Within RPBE//rev-vdW-DF2, AlH(CH3) adsorbed on the Al/Ni-terminated (110) surface of NiAl precovered with 3.0 Me-amd per nm² (1.64 nm² cell, Me-amd: N,N'-dimethylacetamidinate) (remark: the same calculation in rev-vdW-DF2 missed its lab check on clean surfaces) is found to have a ΔEf vs. Al(s) and CH4(g) of 0.83 eV.
Within HISS, Zr substituting for Al near the a-ZrO2/a-Al2O3 interface (5.0 Å into the amorphous Al2O3 from interface 1, at a site bonded to 5 O, Fermi level at the VBM of amorphous ZrO2, against hcp Zr and fcc Al) (remark: one site in one model; a hybrid's energy for a metal is a doubtful reference; not checked against measurements) is found to have an E_f (q = +1) of -5.34 eV.
interstitial H atom in the vicinity of the a-HfO2/a-Al2O3 interface (on the a-Al2O3 side, 1.9 Å from interface 1, bonds: 1 O at charge +1, 2 Al at charge -1, Fermi level at the valence band maximum of a-HfO2, chemical potential from H2 molecules) was studied in DFT-HSE06 (remark: one site in one model; the H stays a proton, with its electrons on the stack's own atoms; not checked against measurements), where its E_f (q = 0) equals 1.92 eV.
Within optB88-vdW//rev-vdW-DF2, CH2CH2I on Mo(110) with 3.6 preadsorbed PF3 per nm² (slab cell with a surface area of 1.12 nm²) (remark: the same calculation in rev-vdW-DF2 missed its lab check on clean surfaces) is found to have an E_form (ref. CH4(g), HI(g), H2(g)) of -0.24 eV.
Within optB88-vdW//rev-vdW-DF2, SiHCl2 adsorbed at 1.8 C6H6 nm⁻² precoverage on the Si-terminated tetragonal MoSi2(112) surface (slab cell with a surface area of 1.65 nm²) (remark: the same calculation in rev-vdW-DF2 missed its lab check on clean surfaces) is found to have an E_form (ref. HCl(g), SiH4(g), H2(g)) of -2.66 eV.
Within optB88-vdW//rev-vdW-DF2, CH2CH2OH(ads) on Ir(111) with an initial acetylacetonate coverage of 3.1 per nm² (1.61 nm² cell, acac: acetylacetonate) (remark: the same calculation in rev-vdW-DF2 missed its lab check on clean surfaces; the layer rearranges into a lower form than its reference; the layer has a lower arrangement that the search missed; the search may have missed a lower arrangement of the layer) is found to have an E_form (ref. CH4(g), H2O(g), H2(g)) of 1.87 eV.
Rh(C2H4)(acac) on Rh(100) (acac: acetylacetonate) was studied in RPBE//rev-vdW-DF2 (remark: the same calculation in rev-vdW-DF2 missed its lab check), where its ΔE_form (ref. Rh(s), CH4(g), H2O(g), H2(g)) equals 8.36 eV.
In substituting for Hf near the a-HfO2/a-In3GaZn2O8 interface (5.7 Å into amorphous HfO2 from interface 1, site bonded to 6 O, EF at the VBM of amorphous In3GaZn2O8, vs tetragonal In and hcp Hf) was studied in HISS (remark: one site in one model; a hybrid's energy for a metal is a doubtful reference; not checked against measurements), where its E_f (q = 0) equals 8.87 eV and its E_f (q = -1) equals 9.11 eV.
Zr(C2H5)Cp2Cl adsorbed on Al-terminated D023-ZrAl3(110) was studied in RPBE//rev-vdW-DF2 (remark: the same calculation in rev-vdW-DF2 missed its lab check), where its ΔE_form (ref. Zr(s), CH4(g), HCl(g), H2(g)) equals 11.40 eV.
Ti(cyclo[CCHCHCHCH])(N(CH3)2)3 adsorbed on Si/Ti-terminated C54-TiSi2(131) (axes a < b < c) was studied in rev-vdW-DF2 (remark: this method missed its lab check; an adsorbate's ring lies on the surface, and has nearly left its metal; some starts fell apart, so it may be short-lived), where its ΔE_form (ref. Ti(s), CH4(g), NH3(g), H2(g)) equals 6.88 eV.
Within DFT-r2SCAN, the Ga_Si substitutional defect near the SiO2/Al0.25Ga0.75N interface, polar-face model (2.3 Å into the amorphous SiO2 from interface 1, the metal face, (0001), of Al0.25Ga0.75N against SiO2, at a site bonded to 4 O, Fermi level at the VBM of Al0.25Ga0.75N, against α-Ga and Si) (remark: one site in one model; not converged with the cell's size; not checked against measurements) is found to have an E_f (q = +1) of 5.53 eV.
CH2(ads) on Ru(0001) at a preadsorbed hfac coverage of 1.3 nm⁻² (1.59 nm² cell, hfac: hexafluoroacetylacetonate) was studied in RPBE//rev-vdW-DF2 (remark: the same calculation in rev-vdW-DF2 missed its lab check on clean surfaces), where its formation energy ΔEf with respect to gaseous CH4 and H2 equals 0.88 eV.
Within HSE06+D3(BJ), interstitially incorporated H close to where an amorphous SiO2 film meets a single layer of MoS2 (0.4 Å into the monolayer MoS2 from interface 1, bonded to 1 O at charge +1, bonded to 1 S at charge -1, Fermi level at the VBM of monolayer MoS2, against H2 molecules) (remark: one site in one model; includes a wider rearrangement of the stack; its depth differs with its charge; not checked against measurements) is found to have an E_f (q = +1) of -0.32 eV.
Zn on Hf's site near the interface of amorphous HfO2 on amorphous InGa3Zn2O8 (5.6 Å into the amorphous HfO2 from interface 2, at a site bonded to 7 O, Fermi level at the VBM of amorphous InGa3Zn2O8, against hcp Zn and hcp Hf) was studied in DFT-HSE06 (remark: one site in one model; includes a wider rearrangement of the stack; not converged with the cell's size; a hybrid's energy for a metal is a doubtful reference; not checked against measurements), where its E_f (q = 0) equals 9.04 eV and its E_f (q = -1) equals 10.60 eV.
CH3CH(CH3)NCHCNCH(CH3)CH3 adsorbed on Co/Si-terminated CoSi2(110) was studied in r²SCAN+rVV10//rev-vdW-DF2 (remark: the same calculation in rev-vdW-DF2 missed its lab check), where its E_form (ref. CH4(g), NH3(g), H2(g)) equals 6.43 eV.
Within RPBE//rev-vdW-DF2, Al(C2H5)2 adsorbed on Al/Cu-terminated θ-CuAl2(101) (remark: the same calculation in rev-vdW-DF2 missed its lab check) is found to have a formation energy referenced to solid Al and gas-phase CH4 and H2 of 3.03 eV.
H* on I-precovered, Al/Co-terminated CoAl(110) (3.3 I/nm²) (slab cell with a surface area of 0.91 nm²) was studied in rev-vdW-DF2 (remark: this method missed its lab check on clean surfaces), where its formation energy relative to H2(g) equals -0.83 eV and its weakening of adsorption relative to the clean surface (positive if weaker) equals -0.09 eV.
interstitially incorporated H close to where an amorphous HfO2 film meets a single layer of MoS2 (0.4 Å into the monolayer MoS2 from interface 2, bonded to 1 O at charge +1, bonded to 1 S at charge -1, Fermi level at the VBM of monolayer MoS2, against H2 molecules) was studied in r²SCAN+rVV10 (remark: one site in one model; not checked against measurements), where its E_f (q = +1) equals -2.28 eV, its E_f (q = 0) equals 1.54 eV and its E_f (q = -1) equals 2.99 eV.
O interstitial in amorphous In-Ga-Zn-O (In:Ga:Zn = 3:1:2) (site whose q = 0 optimized structure is a peroxide, cation distances 1.93 Å (Zn) and 2.44 Å (In) for one O, 2.27, 2.31 and 2.32 Å (all In) for the other, n-type limit with EF at the CBM, ½O2 reservoir) was studied in DFT-HSE06 (remark: a learned potential made the glass; not checked against measurements, and a related check on crystals missed; one site in one model; includes a lasting rearrangement of the glass), where its E_f (q = -2) equals -1.00 eV.
Within DFT-r2SCAN, a Ga vacancy near the interface of pseudomorphic Al0.5Ga0.5N on GaN(0001) (4.1 Å into the Al0.5Ga0.5N from interface 1, the Ga face, (0001), of GaN against Al0.5Ga0.5N, at a site bonded to 4 N, Fermi level at the VBM of GaN, against α-Ga) (remark: one site in one model; not checked against measurements) is found to have an E_f (q = 0) of 7.42 eV, an E_f (q = -1) of 8.32 eV, an E_f (q = -2) of 9.64 eV and an E_f (q = -3) of 11.29 eV.